Computed values

## encounter complex of RhCl3 and Si2H6 en route to the oxidative-addition product Rh(SiH3)2Cl3 in the gas phase, singlet
ωB97X-D3(BJ) results
length of the Si-Si bond cleaved in the reaction: 2.33 Å
Mayer bond order of the silicon–silicon bond that breaks during the reaction: 0.93
Rh···Si separation for the shorter bond made in the reaction: 2.33 Å
bond order from Mayer analysis of the shorter Rh–Si bond formed on going from reactants to products: 0.59
Rh–Si bond length (longer bond formed by the reaction): 4.07 Å
MBO of the longer Rh–Si bond formed by the reaction: 0.00